With DFT (PBEsol), we obtain for neutral hydrogen in an interstitial position in WO₃ (space group Pm3̄m) (32 atoms/cell) a net spin magnetic moment per cell of 0.974 μ_B. Calculations on ordered FeTe₁.₇₅S₀.₂₅ (space group R3) with PET-OMat-S (machine-learned potential) yield a formation enthalpy of -0.13 eV/atom. Calculations on Pb substituting for Cu (site 2 of 2) in Cu2ZnSnS4 (space group I-4) (1 in 8) with DFT (PBE) yield a calculated largest gap near EF of 0.411 eV and a calculated electronic gap between occupied and empty levels of 0.000 eV. Calculations on a substitutional bismuth impurity at the tin site (site 2 of 2) in ordered Sn₀.₅Ge₀.₂₅Si₀.₂₅O₂ (space group Imm2) (16.7% Bi doping) with DFT (PBE) (remark: doubtful) yield a calculated largest gap near EF of 0.275 eV. With SevenNet-l3i5 (machine-learned potential), we obtain for beta-Sn (100) (space group I4₁/amd) (11.9 Å thick film) an E_surf of 0.29 J m-2. As measured, Sn (I41/amd) has a mean surface energy of 0.673 J/m² (at melting point, in vacuum, zero creep). With PET-MAD-S 1.6 (machine-learned potential), we obtain for a substitutional iridium impurity at the ruthenium site in NiRuSi₂ (space group P4/mmm) (1/8 substitution) an energy of substitution of 0.70 eV. Calculations on the (11-20) surface of Mg2PCl (space group P-6m2) (6.7 Å film) with r2SCAN meta-GGA yield an electron affinity of 2.93 eV. Calculations on FeCo (010) (space group Cmmm) (8.1 Å thick film) with DFT (PBE) yield a mean nearest-neighbour distance of 2.411 Å, a slab thickness between the outermost nuclei of 6.179 Å and a smallest interatomic separation of 2.373 Å.